triclinic Ba2Fe(BO3)2 (#2)
functional: r2SCAN+U
mean force-constant self-term for Ba: 117 N/m
mean force-constant self-term for Fe: 141 N/m
mean force-constant self-term for B: 586 N/m
mean force-constant self-term for O: 278 N/m

tetragonal BaZn2Si2 (#139)
functional: r2SCAN
mean force-constant self-term for Ba: 91 N/m
mean force-constant self-term for Zn: 64 N/m
mean force-constant self-term for Si: 110 N/m